Computed values

The removal of one surface atom as NH3(g) on GaN(0001), with OH on three in four of the top Ga atoms and H2O on the rest, after adsorbing 3.8 HF per nm² (1.05 nm² cell) was studied in HSE06//r2SCAN+rVV10 (remark: not checked against measurements; a rebuilt layer, which a real surface needn't reach; an upper bound; the polar slab has an unscreened field; the starting surface has a lower form), where its ΔE_removal at the most favorable site found, with any ligands drawn from the surface equals 1.44 eV.
Within RPBE//r2SCAN+rVV10, the removal of one surface atom as HfF4(g) on rearranged, initially bare monoclinic HfO2(001) surface at an adsorbed HF coverage of 8.5 nm⁻² (1.05 nm² cell) (remark: not checked against measurements; a rebuilt layer, which a real surface needn't reach; an upper bound) is found to have a ΔE_removal at the most favorable site found, with any ligands drawn from the surface of 1.64 eV.
The removal of one surface atom as Ge(g) on bare buckled-dimer Ge(100), p(2×2) cell, following oxygen adsorption to 3.1 × 10¹⁴ cm⁻² (1.28 nm² cell) was studied in RPBE//r2SCAN+rVV10 (remark: not checked against measurements; a rebuilt layer, which a real surface needn't reach; an upper bound), where its ΔE_removal at the most favorable site found, with any ligands drawn from the surface equals 3.40 eV.
Within RPBE//r2SCAN+rVV10, the removal of one surface atom as Cu(g) on initially clean Cu(110) after adsorption of 1.4 O atoms per nm² (0.72 nm² cell) (remark: not checked against measurements; an upper bound) is found to have a ΔE_removal at the most favorable site found, with any ligands drawn from the surface of 3.23 eV.
Within HSE06//r2SCAN+rVV10, the removal of one surface atom as SiF4(g) on α-quartz SiO2(0001) with 9.7 geminal silanols per nm², after replacing 3.5 OH per nm² by F (1.44 nm² cell) (remark: not checked against measurements; an upper bound) is found to have a ΔE_removal at the most favorable site found, with any ligands drawn from the surface of 7.84 eV.
Within HSE06//r2SCAN+rVV10, the removal of one surface atom as H2O(g) on initially bare monoclinic ZrO2(-111), after adsorbing 5.3 HBr per nm² (1.33 nm² cell) (remark: not checked against measurements; a rebuilt layer, which a real surface needn't reach; an upper bound) is found to have a ΔE_removal at the most favorable site found, with any ligands drawn from the surface of 1.14 eV.
Within r2SCAN+rVV10, the removal of one surface atom as H2O(g) on rearranged form of amorphous Al2O3 with OH, after adsorbing 3.6 HCl per nm² (1.11 nm² cell) (remark: not checked against measurements; a rebuilt layer, which a real surface needn't reach; an upper bound; one patch of a glass that a learned potential made) is found to have a ΔE_removal at the most favorable site found, with any ligands drawn from the surface of 1.25 eV.
The removal of one surface atom as Ag(g) on initially bare Ag(111), after adsorbing 4.6 I per nm² (0.86 nm² cell) was studied in RPBE//r2SCAN+rVV10 (remark: not checked against measurements; an upper bound), where its ΔE_removal at the most favorable site found, with any ligands drawn from the surface equals 2.16 eV.
The removal of one surface atom as NiO(g) on O-adsorbed NiAl(110) (θ = 1.1 O/nm², initially adsorbate-free surface) (0.92 nm² cell) was studied in rev-vdW-DF2//r2SCAN+rVV10 (remark: not checked against measurements; an upper bound), where its ΔE_removal at the most favorable site found, with any ligands drawn from the surface equals 7.16 eV.
The removal of one surface atom as SiCl(g) on Si(111) with one H on every top Si atom after H→Cl exchange of 2.6 per nm² (1.15 nm² cell) was studied in RPBE//r2SCAN+rVV10 (remark: not checked against measurements; an upper bound), where its ΔE_removal at the most favorable site found, with any ligands drawn from the surface equals 5.19 eV.
The removal of one surface atom as MoF6(g) on initially clean Mo(110) after adsorption of 28.6 F atoms per nm² (0.84 nm² cell) was studied in rev-vdW-DF2//r2SCAN+rVV10 (remark: not checked against measurements; a rebuilt layer, which a real surface needn't reach; an upper bound), where its ΔE_removal at the most favorable site found, with any ligands drawn from the surface equals 2.04 eV.
The removal of one surface atom as SiH2(g) on 2×1-reconstructed Si0.5Ge0.5(100) surface, one H on each dimer atom, after it has adsorbed 1.6 HCl per nm² (1.23 nm² cell) was studied in rev-vdW-DF2//r2SCAN+rVV10 (remark: not checked against measurements; a rebuilt layer, which a real surface needn't reach; an upper bound; one random arrangement of the alloy), where its ΔE_removal at the most favorable site found, with any ligands drawn from the surface equals 3.97 eV.